First-principles data

| Crystal | Symmetry | Case | Theory | Remark | Result |
|---|---|---|---|---|---|
| 4H-Ge | - | -1.6% uniaxial strain along [11-20] | LDA | - | wavenumber of the lowest-lying optical phonon at the Brillouin zone centre (negative if imaginary) 46.64 cm^-1 |
| Ta2SbAsO10 | P-4 | - | rMS-RPBEl | doubtful | direction-averaged hole mass mh (harmonic mean) 3.100 m_0 |